Computed values

| Crystal | Space group | Functional | Remark | Energy of mixing from Hf3Co2Si3 and Hf3Ni2Si3 in the Cmcm structure [meV/atom] |
|---|---|---|---|---|
| Hf3CoNiSi3 | Cmc21 | LDA | doubtful: it includes the strain energy of another functional's geometry | 2.591 |
| Hf6Co3NiSi6 | Cm | optB88-vdW | doubtful: it includes the strain energy of another functional's geometry | 0.954 |